{"compound": "boundary diffusion of Sn in fcc Rh along the Σ11 (113)[1-10] symmetric tilt boundary", "method": "RPBE", "remark": "the same calculation in r2SCAN missed its lab check", "Sn_Rh–V_Rh pair migration barrier along [1-10] [eV]": 1.22, "Sn_Rh–V_Rh pair migration barrier along [33-2] [eV]": 1.93}